Relaxed structures from a DFT study of interstitial B at the 1/2⟨111⟩ edge dislocation in Nb (Im-3m)

They can include metastable forms and reference structures, such as a clean host or a free molecule. Learned potentials proposed many of the starting structures, and made any amorphous part.

The defect in the perfect supercell (BNb216), relaxed in PBEsol with the first 30 atoms held:
217
Lattice="22.6749 0 0 11.3375 20.8283 4.0084 0 0 8.0168" pbc="T T T"
Nb 14.172 0 0
Nb 13.227 2.314 1.336
Nb 13.227 6.943 1.336
Nb 12.282 0 2.672
Nb 12.282 13.886 2.672
Nb 15.117 13.886 2.672
Nb 14.172 11.571 4.008
Nb 19.841 16.2 4.008
Nb 31.178 16.2 4.008
Nb 13.227 0 5.345
Nb 13.227 4.629 5.345
Nb 13.227 9.257 5.345
Nb 10.393 13.886 5.345
Nb 13.227 13.886 5.345
Nb 16.061 13.886 5.345
Nb 21.73 18.514 5.345
Nb 24.565 18.514 5.345
Nb 27.399 18.514 5.345
Nb 12.282 11.571 6.681
Nb 17.951 16.2 6.681
Nb 29.288 16.2 6.681
Nb 11.338 13.886 8.017
Nb 14.172 13.886 8.017
Nb 22.675 18.514 8.017
Nb 25.509 18.514 8.017
Nb 13.227 11.571 9.353
Nb 18.896 16.2 9.353
Nb 30.233 16.2 9.353
Nb 23.62 18.514 10.689
Nb 26.454 18.514 10.689
Nb 17.004 -0.002 0.001
Nb 19.832 0.004 0.006
Nb 22.659 -0.001 0.002
Nb 10.399 2.315 1.336
Nb 16.056 2.311 1.334
Nb 18.888 2.311 1.338
Nb 4.722 6.918 1.347
Nb 10.393 6.95 1.34
Nb 16.055 6.936 1.336
Nb 18.883 6.935 1.338
Nb 7.553 6.953 1.345
Nb 1.886 2.21 1.4
Nb 4.801 2.218 1.397
Nb 7.599 2.289 1.354
Nb 21.714 2.296 1.354
Nb 23.631 4.613 2.648
Nb 20.748 9.283 2.64
Nb 23.605 9.306 2.647
Nb 17.945 0 2.675
Nb 20.773 0.004 2.682
Nb 6.637 4.624 2.701
Nb 9.456 4.637 2.682
Nb 12.284 4.633 2.671
Nb 15.11 4.623 2.67
Nb 17.944 4.616 2.666
Nb 20.791 4.617 2.65
Nb 26.445 9.234 2.654
Nb 6.608 9.251 2.665
Nb 9.449 9.259 2.673
Nb 12.284 9.259 2.673
Nb 15.106 9.255 2.672
Nb 17.919 9.262 2.665
Nb 3.818 4.587 2.792
Nb 22.635 6.985 3.887
Nb 2.849 2.266 4.034
Nb 5.706 2.289 4.041
Nb 8.535 2.31 4.015
Nb 11.348 2.316 4.009
Nb 14.169 2.313 4.008
Nb 17.005 2.312 4.008
Nb 19.846 2.321 4.015
Nb 22.683 2.338 4.026
Nb 11.344 6.948 4.01
Nb 14.17 6.939 4.01
Nb 16.998 6.934 3.998
Nb 19.817 6.948 3.979
Nb 5.663 6.955 4.03
Nb 8.509 6.955 4.015
Nb 25.498 6.958 4.031
Nb 8.509 11.572 4.006
Nb 11.341 11.574 4.007
Nb 16.992 11.582 4.002
Nb 19.82 11.593 3.991
Nb 22.662 11.62 3.977
Nb 25.52 11.576 3.995
Nb 28.356 11.568 3.998
Nb 11.33 16.198 4.01
Nb 14.165 16.194 4.01
Nb 17.004 16.193 4.011
Nb 22.68 16.205 4.004
Nb 25.516 16.203 4.008
Nb 28.346 16.198 4.007
Nb 14.175 20.78 4.029
Nb 17.038 20.778 4.028
Nb 19.866 20.81 4.012
Nb 22.683 20.825 4.009
Nb 16.06 -0.002 5.345
Nb 18.892 0.001 5.349
Nb 7.571 4.637 5.343
Nb 10.399 4.635 5.345
Nb 16.061 4.622 5.341
Nb 18.9 4.619 5.336
Nb 21.731 4.654 5.333
Nb 7.566 9.26 5.342
Nb 10.398 9.261 5.346
Nb 16.055 9.256 5.345
Nb 18.855 9.283 5.327
Nb 27.415 9.276 5.326
Nb 21.652 9.353 5.284
Nb 24.567 9.362 5.28
Nb 7.564 13.887 5.341
Nb 18.889 13.899 5.334
Nb 21.729 13.914 5.328
Nb 24.576 13.902 5.342
Nb 27.41 13.884 5.338
Nb 13.216 18.498 5.347
Nb 30.228 18.513 5.348
Nb 21.721 0.015 5.356
Nb 4.728 4.615 5.373
Nb 24.556 4.652 5.389
Nb 10.382 18.516 5.351
Nb 16.063 18.486 5.361
Nb 18.903 18.501 5.355
Nb 23.349 7.276 6.481
Nb 3.829 2.201 6.673
Nb 6.652 2.287 6.688
Nb 9.463 2.311 6.677
Nb 12.284 2.316 6.681
Nb 15.112 2.311 6.679
Nb 17.95 2.309 6.678
Nb 20.79 2.333 6.695
Nb 23.626 2.313 6.704
Nb 12.281 6.945 6.683
Nb 15.114 6.937 6.68
Nb 17.94 6.941 6.673
Nb 26.414 6.922 6.694
Nb 6.637 6.954 6.682
Nb 9.453 6.952 6.683
Nb 20.672 6.969 6.657
Nb 6.622 11.568 6.675
Nb 9.45 11.573 6.68
Nb 15.108 11.574 6.68
Nb 17.925 11.59 6.677
Nb 20.753 11.622 6.661
Nb 23.616 11.62 6.66
Nb 26.47 11.573 6.678
Nb 9.445 16.202 6.682
Nb 12.276 16.197 6.682
Nb 15.111 16.195 6.685
Nb 20.787 16.207 6.678
Nb 23.627 16.206 6.679
Nb 26.462 16.202 6.68
Nb 12.271 20.824 6.694
Nb 15.13 20.78 6.712
Nb 17.971 20.807 6.698
Nb 20.799 20.818 6.687
Nb 26.451 20.826 6.682
B 24.564 5.786 7.348
Nb 5.781 4.602 8.04
Nb 8.514 4.631 8.025
Nb 11.34 4.635 8.017
Nb 14.172 4.627 8.015
Nb 17.001 4.62 8.014
Nb 19.817 4.617 8.015
Nb 22.714 4.65 8.002
Nb 5.664 9.239 8.002
Nb 8.503 9.262 8.019
Nb 11.342 9.26 8.018
Nb 14.17 9.256 8.017
Nb 16.991 9.261 8.021
Nb 19.802 9.285 8.009
Nb 25.502 9.258 7.993
Nb 22.625 9.371 8.024
Nb 8.504 13.886 8.015
Nb 16.999 13.893 8.015
Nb 19.837 13.897 8.004
Nb 22.687 13.904 8.002
Nb 25.526 13.893 8.013
Nb 28.351 13.883 8.013
Nb 11.329 18.515 8.023
Nb 14.163 18.507 8.024
Nb 17.011 18.498 8.032
Nb 19.848 18.508 8.024
Nb 28.343 18.513 8.019
Nb 31.175 18.519 8.02
Nb 3.104 4.296 8.216
Nb 24.573 6.92 9.308
Nb 21.726 6.957 9.323
Nb 7.562 11.571 9.348
Nb 18.871 11.584 9.344
Nb 21.719 11.603 9.325
Nb 24.581 11.578 9.332
Nb 27.409 11.557 9.341
Nb 21.736 16.203 9.348
Nb 10.394 11.573 9.352
Nb 16.049 11.576 9.35
Nb 10.387 16.201 9.353
Nb 13.219 16.199 9.353
Nb 16.056 16.197 9.358
Nb 24.573 16.201 9.353
Nb 27.405 16.199 9.353
Nb 13.211 20.822 9.373
Nb 16.073 20.797 9.381
Nb 18.92 20.816 9.362
Nb 21.743 20.824 9.356
Nb 9.449 13.887 10.687
Nb 17.944 13.892 10.682
Nb 20.78 13.902 10.674
Nb 23.629 13.893 10.681
Nb 26.463 13.885 10.683
Nb 29.292 13.881 10.685
Nb 12.265 18.507 10.692
Nb 15.105 18.496 10.703
Nb 17.954 18.503 10.702
Nb 20.793 18.507 10.691
Nb 29.288 18.515 10.69
Nb 32.116 18.517 10.693
